DFT results

- ordered In0.5Ga0.5As (space group Cm): DFT-PBEsol (remark: without LO-TO splitting) highest phonon wavenumber at q = 0 (without LO–TO splitting) 247 cm^-1
- BiRbSe2 (space group R-3m): LDA (VWN) (remark: doubtful) hole eff. mass (directional harmonic avg.) 0.761 mₑ